According to HSE06, the Sn_Hf-C_O associate in monoclinic HfO2 in P2_1/c (remark: some electrons of C_O–Sn_Hf(-4) may be the host's own) has a binding energy of the complex for n-type limit, EF = Ec (positive if bound) of -1.11 eV.